Q: What does ωB97M-V/SMD//B3LYP-D4 give for the H3PO4-facilitated rupture of the Si–N linkage SiF2-NH by H2O in a cyclic SiF2NH(SiH2NH)2 cluster model of silicon nitride under aqueous conditions (associative attack at 1 molar etchant, with 3 more water molecules included explicitly) (remark: this method missed its lab check; ωB97M-V's Si-N barriers are far below those from measured etch rates)?
A: The Gibbs energy barrier at 25 °C (largest rise from the reactants or any minimum reached first) is 76.5 kJ/mol and the log10 of the Eyring rate per bond in s⁻¹ (25 °C, 1 mol/L of etchant) is -0.6.

Q: What does ωB97M-V/SMD//B3LYP-D4 give for Si-Si scission by F⁻(aq) (Si model cluster: SiF3-Si(OH)3) (associative attack at 1 molar etchant, with 3 more water molecules included explicitly) (remark: this method missed its lab check)?
A: The Gibbs energy barrier at 25 °C (largest rise from the reactants or any minimum reached first) is 89.9 kJ/mol, the log10 of the Eyring rate per bond in s⁻¹ (25 °C, 1 mol/L of etchant) is -3.0 and the log10 of the second-order Eyring rate constant per bond in L mol⁻¹ s⁻¹ (25 °C, dilute limit) is 3.5.